{"compound": "Kr", "space_group": "Fm-3m", "system": "at 2 GPa", "method": "LDA", "atomic volume [Å^3/atom]": 32.1}
{"compound": "Sr2MnReO6", "space_group": "Fm-3m", "system": "at 16 GPa", "method": "r2SCAN", "remark": "doubtful", "cell parameter a [Å]": 7.630, "theoretical density [g/cm3]": 7.662, "average nearest-neighbor distance [Å]": 2.045, "distance from strontium to the closest atom in its first coordination shell [Å]": 2.698, "longest Sr–neighbour distance in the first coordination sphere [Å]": 2.698, "change in cell volume [%]": -10.58}
{"compound": "CrPt6Mn", "space_group": "P4/mmm", "method": "PBEsol+SOC", "total magnetic moment per atom [μB per atom]": 0.84}
{"compound": "Ni7AgIn4", "space_group": "Imm2", "method": "PBEsol", "ΔH_f [eV per atom]": 0.00}
{"compound": "ScCu2Co", "space_group": "P4/mmm", "system": "same cell size and shape as ScIr2Co", "method": "PBEsol+DMFT", "max. long-lived d moment (PM state) [μB]": 0.214, "largest equal-time local magnetic moment of any d shell [μB]": 1.431, "mass enhancement m*/m": 1.269}
{"compound": "Hf2NbSe2Te4", "space_group": "P3m1", "method": "r2SCAN+D3(BJ)", "atomic volume [Å^3/atom]": 27.4}
{"compound": "ordered Mo0.25W0.75S2", "space_group": "Imm2", "method": "r2SCAN+D3(BJ)", "atomic volume [Å^3/atom]": 17.9}
{"compound": "InBiO4", "space_group": "Cmcm", "method": "r2SCAN+rVV10", "atomic volume [Å^3/atom]": 14.9}
{"compound": "CsK2InBr4", "space_group": "I4/mmm", "system": "at 1 GPa", "method": "PBEsol", "hole effective mass (harmonic mean over directions) [m₀]": 0.387}
{"compound": "Cs2SiS3", "space_group": "C2/m", "system": "uniaxial strain ε = +1% along [100]", "method": "PET-OMat-S (machine-learned potential)", "energy relative to the unstrained structure [meV/atom]": 0.224, "uniaxial stress (+ tensile, − compressive) [GPa]": 0.207}
{"compound": "Rb2K2AgAuP2", "space_group": "Pm", "method": "PET-MAD-S 1.6 (machine-learned potential)", "atomic volume [Å^3/atom]": 29.5}
{"compound": "HfNb2Si2C5", "space_group": "R3m", "system": "-1.5% biaxial strain parallel to (0001)", "method": "r2SCAN", "atomic volume [Å^3/atom]": 12.7}
{"compound": "CrB-type YGe", "method": "HSE06", "ΔH_f [eV per atom]": -1.00}
{"compound": "Ga5Al2P5Sb2", "space_group": "R3m", "method": "r2SCAN", "ΔH_f [eV per atom]": -0.40}
{"compound": "Hf3Ta5N8", "space_group": "Amm2", "method": "r2SCAN", "theoretical density [g/cm3]": 14.73, "average nearest-neighbor distance [Å]": 2.214, "cell parameter a [Å]": 5.549, "b [Å]": 6.033, "unit-cell edge length c [Å]": 10.45, "Hf-site bond length averaged over the 6 nearest neighbours [Å]": 2.236}
{"compound": "Sr6CSeCl6", "space_group": "P4/mmm", "method": "SevenNet-0 (machine-learned potential)", "atomic volume [Å^3/atom]": 30.2}